Computed values

the gas-phase dissociation Ru(PhEt)(C4H6) → Ru(PhEt) + 1,3-C4H6 (PhEt: ethylbenzene, ligand: butadiene) was studied in B2GP-PLYP-D3(BJ)//ωB97X-D3(BJ) (remark: not checked against measurements), where its bond dissociation energy at 0 K equals 3.96 eV. Within rev-vdW-DF2//r²SCAN+rVV10, the reaction Ru(dmbd)(CO)3 → C9H9O3Ru* + H* (by C-H scission; Ru(dmbd)(CO)3 = tricarbonyl(2,3-dimethylbutadiene)ruthenium) on bare Ru(0001) slab (1.01 nm² of surface per supercell) (remark: r2SCAN+rVV10 missed its lab check on barriers) is found to have an activation barrier (from the adsorbed state) of 0.31 eV and a transition-state energy (relative to the separated reactants) of -3.18 eV. Within rev-vdW-DF2, Na (single atom) / free-standing pristine 1L 1H-NbS₂ (at the first-order saddle point of the penetration path) is found to have a deformation energy of the sheet of 4.89 eV. CHOH(ads) on IrAl(110) with Al/Ir termination was studied in rev-vdW-DF2, where its shortest bond from adsorbate C to surface Ir equals 1.94 Å, its C-H bond length within the adsorbate equals 1.10 Å, its C-O bond length within the adsorbate equals 1.32 Å and its O-H bond length within the adsorbate equals 1.00 Å. Within r²SCAN on r²SCAN+rVV10 geometries, one He atom in amorphous Al2O3 (at one cell's lowest site, centred 2.54 Å from the nearest atom of the undisturbed glass, closest contact He to O 2.58 Å) (remark: not checked against measurements; a learned potential made the glass) is found to have a solution energy (from the free gas, negative if bound) of 0.17 eV. Within r2SCAN, the O_N-Oᵢ associate in beta-Si₃N₄ (charge-state-specific ground-state geometry) (remark: the supercell may bias an open shell's anisotropy; not checked against measurements) is found to have a lowest principal value of the elastic dipole (positive if it expands the crystal) (charge 0) of -0.7 eV, a middle principal value of the elastic dipole (positive if it expands the crystal) (charge 0) of 6.0 eV and a highest principal value of the elastic dipole (positive if it expands the crystal) (charge 0) of 8.2 eV. Within r2SCAN, tetragonal (P42/nmc) HfO2 with Sn on 6.25% of the cation sites and uncompensated vacancies on 1.56% of the O sites (stress-free, one quasi-random Hf30Sn2O63 cell) (remark: not checked against measurements; the tetragonal cell is distorted, and is tetragonal only on average) is found to have a shortest edge of the pseudocubic cell of 5.072 Å, a middle edge of the pseudocubic cell of 5.076 Å and a longest edge of the pseudocubic cell of 5.215 Å. Within r2SCAN, Gd-doped wurtzite AlN with Gd on 8.33% of cation sites ((0001) film, in-plane biaxial strain +3%, a single quasi-random Al₄₄Gd₄N₄₈ configuration) (remark: not checked against measurements) is found to have a static permittivity perpendicular to c (at fixed strain) of 9.23 and a static permittivity along c (at fixed strain) of 11.11. Within r²SCAN+rVV10, the clean monoclinic HfO₂(-111) surface after O-to-S exchange at 1.5 sites per nm² (periodic surface cell, 1.31 nm² in area) is found to have a highest occupied level of the slab's upper half (relative to vacuum) of -7.21 eV and a lowest unoccupied level of the slab's upper half (relative to vacuum) of -2.90 eV. Within PBEsol, polar orthorhombic (Pca21) HfO₂ with Al on 18.8% of the cation sites and compensating vacancies on 4.69% of the O sites (zero external stress, single Hf₂₆Al₆O₆₁ SQS cell, lowest-lying free (unconstrained) switching path found, 32-f.u. cell) (remark: not checked against measurements; the polar phase is strongly distorted) is found to have a switching barrier of 7.8 meV per formula unit. Within rev-vdW-DF2 on r²SCAN+rVV10 geometries, a single Zr atom on free-standing graphene with a divacancy co-doped by N and O alternating over its 4 rim sites (remark: not checked against measurements; a trap on the path costs more to leave; assumes that the spin changes freely; leaving the opening costs more) is found to have a barrier to pass through the sheet from where it lands of 2.64 eV. eta2-CuAl (space group C2/m) was studied in PBEsol + Boltzmann transport (remark: the same calculation in r2SCAN missed its lab check), where its electron mean free path at 295 K, as ρλ over the phonon-limited resistivity (xx, along a) equals 25.7 nm, its electron mean free path at 295 K, as ρλ over the phonon-limited resistivity (yy, along b) equals 27.5 nm, its electron mean free path at 295 K, as ρλ over the phonon-limited resistivity (zz) equals 24.8 nm, its current-weighted electron mean free path at 295 K (xx, along a) equals 27.6 nm, its current-weighted electron mean free path at 295 K (yy, along b) equals 28.4 nm and its current-weighted electron mean free path at 295 K (zz) equals 26.6 nm.